Calculated properties

HSE06 hybrid DFT run on NiAs2 (space group C2/c) finished: formation energy per atom = -0.28 eV/atom
r²SCAN+U run on Ba2Ti3O8 (space group C2/m) finished: formation energy per atom = -3.33 eV/atom
r²SCAN+rVV10 run on Zn2HfO4 (space group C2/m) finished: formation energy per atom = -2.53 eV/atom
r²SCAN+U run on Bi3V16O32 (space group P1) finished: formation energy per atom = -2.35 eV/atom
r2SCAN meta-GGA run on Cr5Si (space group Cmmm) finished: formation energy per atom = -0.06 eV/atom
HSE06 hybrid DFT run on YAg3P2S8 (space group C2/c) finished: formation energy per atom = -0.67 eV/atom
r2SCAN meta-GGA run on Hf4Ni3As8 (space group P-4m2) finished: formation energy per atom = -0.73 eV/atom
r2SCAN meta-GGA run on SrCuF4 (space group I4/mcm) finished: formation energy per atom = -3.06 eV/atom
r²SCAN+rVV10 run on Li4B2O5 (space group Pca21) finished: formation energy per atom = -2.39 eV/atom
r2SCAN meta-GGA run on Th4P3S (space group R-3m) finished: formation energy per atom = -1.83 eV/atom
r2SCAN meta-GGA run on Ti3NbAl2 (space group P-3m1) finished: formation energy per atom = -0.36 eV/atom
optB86b-vdW run on HfSe2S (space group P21/m) finished: formation energy per atom = -1.14 eV/atom